Simulation summary

- initially bare monoclinic HfO2(-111), after replacing 0.8 O per nm² by S, 1.31 nm² cell: r2SCAN+rVV10 mean Bader charge before the modification (surface Hf bonded to 1 S of the added atoms) 2.69 e, mean Bader charge after the modification (surface Hf bonded to 1 S of the added atoms) 2.63 e, mean length of the intact back bonds to O before the modification (surface Hf bonded to 1 S of the added atoms) 2.106 Å, mean length of the intact back bonds to O after the modification (surface Hf bonded to 1 S of the added atoms) 2.099 Å
- C at the Cu(111)/TiN(111) coincidence interface with Ti-terminated TiN, one solute atom per 0.66 nm², matched at 4:3 surface cells, rotated by 30°, TiN strained by -2.4% and -2.4%: GGA-PBEsol (remark: not checked against measurements; an idealized interface, with no sites tried inside the TiN) segregation energy from an interstitial site in bulk Cu (negative if bound) (most stable site) -2.20 eV